## Au1 Se1 Te1 Tl1 in P3m1, at 2 GPa
PBE results
lattice constant a: 4.438 Å
lattice constant c: 7.286 Å
density: 8.124 g/cm³
mean distance to the nearest neighbour: 2.676 Å
mean distance from the Tl site to its 4 nearest neighbours: 2.864 Å

## In2 Mn1 Sn1 Te4 in I-42m, -0.8% biaxial strain in the (001) plane
PBEsol results
volume: 28.9 Å³ per atom